Compound  Space group  Case  Theory  Result  expt.
As2Te  P-3m1  -  optB86b-vdW  formation energy per atom 0.03 eV per atom  -
Ba$_{3}$LaLu$_{2}$ScO$_{9}$  R3  temperature: 300  Boltzmann equation in the hybrid HSE06  mean phonon thermal conductivity at 300 K from Boltzmann transport with the HSE06 hybrid functional 1.58 W/(m·K); lattice thermal conductivity along the least conductive direction at 300 K (BTE, HSE06) 1.44 W/(m·K); ratio of maximum to minimum directional lattice thermal conductivity at 300 K from the Boltzmann transport equation with HSE06 1.29; mean relative phonon linewidth at 300 K (HSE06) 5.0 %; proportion of κ$_{lat}$ carried by interband phonon tunnelling at 300 K in HSE06 29 %  -
HfSn$_{2}$Se$_{4}$  Pbam  temperature: 900, bands: hse06, carriers: electrons, doping: 19  r²SCAN's bands fitted to HSE06's (with spin-orbit coupling)  band gap used in the calculation (HSE06 with spin-orbit coupling) 1.27 eV  -
γ′-V$_{2}$O$_{5}$  -  temperature: 900, bands: hse06, carriers: electrons, doping: 19  r²SCAN's bands fitted to HSE06's (with spin-orbit coupling)  band gap used in the calculation (HSE06 with spin-orbit coupling) 3.01 eV  -
Li$_{3}$Sc$_{7}$Ge$_{4}$Mo$_{12}$S$_{42}$  P1  -  r2SCAN meta-GGA  volume 21.0 A^3/atom  -
Sr9Mg4AgBi9  Pmc21  temperature: 300  Boltzmann equation in r²SCAN+rVV10  mode-averaged phonon linewidth normalized by frequency at 300 K in r2SCAN with van der Waals corrections 2.5 %; proportion of κ$_{lat}$ due to interband phonon tunnelling at 300 K (r2SCAN with vdW interactions) 24 %  -
Ca$_{2}$CuWO$_{6}$  P$\bar{1}$  -  r²SCAN+U  magnetic moment per atom 0.00 μB per atom  -
Cs4Pt3S5  R-3c  -  r2SCAN meta-GGA  volumetric mass density 5.74 g/cm³; energy above the lowest-energy combination of other phases 43 meV atom⁻¹; energy of cohesion 3.86 eV per atom  -
MgBe3Ge4S8Cl8  Cc  temperature: 300  Boltzmann equation in r²SCAN  r2SCAN BTE mode-averaged phonon linewidth normalized by frequency at 300 K 1.80 %; wave-like tunneling fraction of the lattice thermal conductivity at 300 K from the Boltzmann transport equation with r2SCAN 21.00 %  -
MgAuSb  F$\bar{4}$3m  -  r2SCAN meta-GGA  resistivity ρ at 300 K 27.0 uOhm cm  -
Na4SnGeBr2Cl6  Cm  -  r²SCAN+rVV10  modulus of elasticity in shear 10 GPa; Young's modulus (Y) 27 GPa  -
Ca9Mg2Si2Te7  I4/mmm  -  HSE06 hybrid DFT  formation energy per atom -1.40 eV per atom  -
MgIn$_{3}$SnP$_{5}$  Cm  -  r²SCAN+rVV10  volume 25.2 A^3/atom  -
Mg4Ta3W2Au5  P4/mmm  -  r2SCAN meta-GGA  B$_{0}$ 131 GPa  -
CuTa$_{2}$O$_{6}$  P2$_{1}$/c  -  r²SCAN+U  calculated smallest direct band-gap energy E$_{g}$,dir 2.02 eV; calculated E$_{g}$ (with SOC) 1.96 eV  CuTa2O6 (phase not stated): band gap 2.4 eV
Mo3C2  Fddd  (013) surface  r2SCAN meta-GGA  surface energy 1.69 J/m2  -
Zn$_{2}$BeTe$_{3}$  Cmc2$_{1}$  -  HSE06 hybrid DFT  calculated smallest direct band-gap energy E$_{g}$,dir 2.62 eV; volumetric mass density 5.44 g/cm³; energy above the lowest-energy combination of other phases 13 meV atom⁻¹  -
hexagonal NbB$_{2}$  -  -  isotropic Eliashberg theory in PBEsol  isotropic Eliashberg T$_{c}$ 8.6 K  superconducting temperature 5.2 K (conflicting reports)
PbGe2As2  R-3m  -  optB86b-vdW  magnetic moment per atom 0.00 μB per atom  -
Ba2GeAs2P2  I212121  temperature: 600, bands: hse06, carriers: electrons, doping: 19  perturbation theory (r²SCAN)  electronic dielectric constant supplied to AMSET 9.9  -
Li3Mn5Te8  P-4m2  -  r2SCAN meta-GGA  magnetic moment per atom 1.38 μB per atom  -
HfTiNbTc  F$\bar{4}$3m  -  DFT (PBEsol)  formation energy per atom -0.10 eV per atom  -
wurtzite MgS  P63mc  -  r²SCAN+rVV10  volumetric mass density 2.08 g/cm³; energy above the lowest-energy combination of other phases 49 meV atom⁻¹; energy of cohesion 4.10 eV per atom  MgS (Fm-3m): cohesive energy 4 eV per atom (from formation heats); MgS (cubic, Fm-3m): density 2.68 g/cm³ (theoretical density)
ScTa$_{2}$S$_{6}$  C2/m  start: r²SCAN  G0W0@r²SCAN  G0W0 quasiparticle lifetime of electrons 2 eV above the Fermi level 1.8 fs; G0W0 electron inelastic mean free path at 2 eV 0.4 nm; inelastic lifetime τ of 2 eV holes in the G0W0 approximation 5.7 fs; inelastic mean free path (IMFP) of 2 eV holes from G₀W₀ 2.0 nm; G0W0 electron inelastic mean free path at 5 eV 0.5 nm  -
Sb$_{2}$Te$_{3}$  C2/m  -  strained cells' levels (r²SCAN, without spin-orbit coupling)  deformation potential Ξ of the conduction band 1.3 eV  -
CdBeTe$_{2}$  P$\bar{4}$m2  carriers: holes  PBEsol, with HSE06's band energies  acoustic-phonon contribution to the hole resistivity, to the nearest 5% 0.00 %; HSE06 valence-band density-of-states mass 0.29 m₀  -
SrCa$_{2}$PbSe$_{4}$  P4/mmm  -  r2SCAN meta-GGA  volume 28.3 A^3/atom  -
Bi$_{4}$Se$_{3}$S$_{3}$  Pmc2$_{1}$  -  r²SCAN+rVV10  formation energy per atom -0.44 eV per atom  -
Re$_{3}$CN  R$\bar{3}$m  -  r2SCAN meta-GGA  modulus of elasticity in shear 256 GPa; Young's modulus (Y) 636 GPa  -
KBa$_{2}$CrMo$_{2}$O$_{9}$  P$\bar{3}$m1  -  SCAN  largest atom-resolved magnetic moment 2.25 μB; μ$_{0M}$ 0.06 T; abs(P(E$_{F}$)) 100 %; E(lowest non-FM order) − E(FM) 206 meV per magnetic atom  -
Na$_{2}$MgCd$_{3}$Al$_{2}$Te$_{8}$  P$\bar{4}$  gap: G0W0, wavelength: 248, period: 100, width: 30, height: 150  Meep, on r²SCAN with the gap of G0W0@r²SCAN  ER of the wire-grid polarizer (WGP) at 248 nm 39.3 dB; transmission of the wire grid at 248 nm 41 %  -
SrCu$_{2}$Se$_{6}$  Pnnm  -  r²SCAN+rVV10  formation energy per atom -0.54 eV per atom  -